First-principles data

r²SCAN gives hexagonal sodium bisulfide (P6_3mc, No. 186) an ion-clamped dielectric constant (r²SCAN) of 2.53.